When orthorhombic WTiTaSi<sub>6</sub> in Fmm2, No. 42 is calculated with r2SCAN, the electron-phonon coupling constant λ is 0.313 and the electronic mean free path at T = 300 K is 9.761 nm.
We ran r2SCAN on orthorhombic ScCa<sub>2</sub>N<sub>3</sub> in Immm, No. 71 (remark: doubtful: a missing or small moment may come from starting with too little spin, or none) and found that its electron-phonon coupling constant λ is 0.458 and its electronic mean free path at T = 300 K is 4.104 nm.
We ran PBEsol on W2Mo2Ru3Pt in Cmm2 and found that its electron-phonon coupling constant λ is 0.950 and its electronic mean free path at T = 300 K is 2.742 nm.
When orthorhombic CuPdLa<sub>2</sub> in Amm2, No. 38 is calculated with r2SCAN, the electron-phonon coupling constant λ is 0.772 and the electronic mean free path at T = 300 K is 2.495 nm.
We ran r2SCAN on cubic CuAgLaSr in F-43m, No. 216 (on the lattice of CaLaAgCu) and found that its electron-phonon coupling constant λ is 0.473 and its electronic mean free path at T = 300 K is 5.098 nm.
We ran PBEsol on orthorhombic RhAg<sub>2</sub>Ru<sub>3</sub>Mo<sub>2</sub> in Amm2, No. 38 (on the lattice of Mo2Ru3Ir2Rh) and found that its electron-phonon coupling constant λ is 0.395 and its electronic mean free path at T = 300 K is 6.013 nm.
When trigonal Al<sub>3</sub>CuNiCo in P3m1, No. 156 (+1.6% biaxial strain in the (11-20) plane) is calculated with PBEsol, the electron-phonon coupling constant λ is 0.212 and the electronic mean free path at T = 300 K is 16.54 nm.
We ran r2SCAN on orthorhombic RuMo<sub>2</sub>Nb in Ama2, No. 40 (remark: doubtful) and found that its electron-phonon coupling constant λ is 1.349 and its electronic mean free path at T = 300 K is 1.333 nm.